Y2AlInO6 (No. 8)
functional: vdW-DF2
volume per atom: 14 Å³ per atom

TiCdGa2 (No. 123)
functional: r2SCAN meta-GGA
DOS within ~0.2 eV of EF: 0.336 states/eV per atom
mean carrier speed at the Fermi energy: 6.126 10⁵ m/s

Co2TaSi2 (I4/mmm)
functional: DFT-LDA
DOS within ~0.2 eV of EF: 0.464 states/eV per atom

CaMoN2 (No. 194)
functional: PBEsol+U
remark: without LO-TO splitting
top zone-centre optical mode: 753 cm^-1

RuB2 (Pmmn), +1% biaxial strain in the (100) plane, other dimensions held
functional: PBEsol+DMFT
maximum long-time d-shell magnetic moment in the paramagnetic phase: 0.010 Bohr magnetons
largest instantaneous d-electron local moment: 1.508 Bohr magnetons
quasi-particle mass in units of the bare band mass: 1.075

CaLa2Se3 (No. 164)
functional: HSE06 hybrid DFT
lowest ω_opt(Γ) (< 0 if imaginary): 87.98 cm^-1

Sr2SiO4 (Fddd)
functional: HSE06 hybrid DFT
volume per atom: 15 Å³ per atom

HgInBr (No. 216)
functional: r2SCAN meta-GGA
lowest ω_opt(Γ) (< 0 if imaginary): 46.19 cm^-1

Hf3SSe4Te (No. 156), -0.5% strain applied along the [11-20] axis
functional: HSE06+D3(BJ)
DOS within ~0.2 eV of EF: 0.120 states/eV per atom
E(ε) − E(0): 0.227 meV atom⁻¹
σ_uniaxial (tensile > 0): -0.617 GPa

Ga5AlP3As3 (No. 156)
functional: r2SCAN+D3(BJ)
remark: doubtful
conduction-band effective mass: 0.14 m₀

KYIn2Br6 (No. 146)
functional: DFT (PBEsol)
bulk modulus: 13 GPa

tetragonal zirconium oxide sulfide
functional: rev-vdW-DF2
calculated VBM–CBM gap: 0.8 eV